Calculated properties

Task: estimate the HSE03 result for monoclinic GeVN2F2 (Pm).
Answer: total magnetic moment per atom 0.17 μ_B/atom

Task: estimate the DFT (PBE) result for tetragonal Sc2AgNaTe2Se2 (P4/mmm).
Answer: calculated E_gap 0.00 eV

Task: estimate the r2SCAN meta-GGA result for monoclinic MnLa3LiO7 (P21/m).
Answer: maximum local spin moment 2.780 μ_B

Task: estimate the DFT (PBE) result for Pb3ZrTi2O9 (Pm).
Answer: cell volume per atom 14.4 Å^3/atom